DFT results

Q: What does rev-vdW-DF2 give for the decomposition of surface-bound SiClCH2CHCH2 to surface-bound CH2CHCH2 and SiCl on silicon-terminated CoSi2(111)?
A: The C-Si distance in the transition state (breaking bond) is 2.80 Å, the magnitude of the transition state's imaginary frequency (rigid slab) is 173 cm-1, the net Bader charge on the adsorbate in the transition state is -0.41 e and the zero-point correction to the forward barrier is -0.01 eV.

Q: What does rev-vdW-DF2 give for the reaction SiCl(CH3)3* → SiCl(CH3)2* + CH3* on Ir(111) (remark: a lower path, on which other bonds change too, may exist)?
A: The C-Si distance in the transition state (breaking bond) is 2.81 Å, the magnitude of the transition state's imaginary frequency (rigid slab) is 65 cm-1, the net Bader charge on the adsorbate in the transition state is 0.21 e and the zero-point correction to the forward barrier is -0.07 eV.

Task: estimate the rev-vdW-DF2 result for the reaction SiClCH3* → CH3* + SiCl* on Si-terminated hexagonal MoSi2(10-11).
Answer: C-Si distance in the transition state (breaking bond) 2.19 Å, magnitude of the transition state's imaginary frequency (rigid slab) 226 cm-1, net Bader charge on the adsorbate in the transition state -0.30 e and zero-point correction to the forward barrier -0.04 eV

Task: estimate the rev-vdW-DF2 result for the decomposition of surface-bound SiH2CH3 to surface-bound CH3 and SiH2 on silicon-terminated TaSi2(10-12).
Answer: C-Si distance in the transition state (breaking bond) 2.16 Å, magnitude of the transition state's imaginary frequency (rigid slab) 179 cm-1, net Bader charge on the adsorbate in the transition state -0.28 e and zero-point correction to the forward barrier 0.00 eV

Task: estimate the rev-vdW-DF2 result for the reaction SiH3CH3* → CH3* + SiH3* on Ni/Si-terminated NiSi(111).
Answer: C-Si distance in the transition state (breaking bond) 2.21 Å, magnitude of the transition state's imaginary frequency (rigid slab) 376 cm-1, net Bader charge on the adsorbate in the transition state -0.18 e and zero-point correction to the forward barrier -0.03 eV

Q: What does rev-vdW-DF2 give for scission of surface-bound Si(CH3)2(CHCH2) into surface-bound Si(CH3)2 and CH2CH on Cu(111)?
A: The C-Si distance in the transition state (breaking bond) is 3.66 Å, the magnitude of the transition state's imaginary frequency (rigid slab) is 58 cm-1, the net Bader charge on the adsorbate in the transition state is -0.19 e and the zero-point correction to the forward barrier is -0.08 eV.

Q: What does rev-vdW-DF2 give for the reaction SiC* → C* + Si* on Si-terminated NbSi2(10-12)?
A: The C-Si distance in the transition state (breaking bond) is 2.38 Å, the magnitude of the transition state's imaginary frequency (rigid slab) is 25 cm-1, the net Bader charge on the adsorbate in the transition state is -2.12 e and the zero-point correction to the forward barrier is -0.04 eV.

Task: estimate the rev-vdW-DF2 result for SiCl3CH2CHCH2* decomposition to CH2CHCH2* + SiCl3* on an Si-terminated MnP-type RhSi(011) slab with axes labelled so that b < a < c.
Answer: C-Si distance in the transition state (breaking bond) 2.52 Å, magnitude of the transition state's imaginary frequency (rigid slab) 214 cm-1, net Bader charge on the adsorbate in the transition state -1.07 e and zero-point correction to the forward barrier -0.06 eV